DFT results

NiSi in Pnma, no. 62, O trapped at a vacancy of Ni
functional: PBEsol on rescaled r2SCAN geometries
remark: not checked against measurements
log10 of the vacancy concentration per host atom required to trap 50% of the O at 100 °C: -29.0
log10 of the vacancy concentration per host atom required to trap 50% of the O at 400 °C: -16.1
log10 of the vacancy concentration per host atom required to trap 50% of the O at 800 °C: -10.1